- Ba2Pd2As [C2/m]: r2SCAN+rVV10 field gradient Vzz (As) -11.2 ×10²¹ V/m², field gradient's asymmetry (As) 0.15, quadrupole coupling size (As) 84.5 MHz, highest NQR line (As) 42.4 MHz